Simulation summary

## (10-11)-oriented Fe6Ga surface in R-3m, slab thickness = 10.2 Å
r2SCAN results
magnetic moment per atom: 2.3 Bohr magnetons per atom